r²SCAN+rVV10 predicts that Cr(SeO3)2 (P21/c) has a formation enthalpy of -1.23 eV/atom.
r²SCAN gives tetragonal Na2IrP (P4/nmm, #129) a formation enthalpy of -0.43 eV/atom.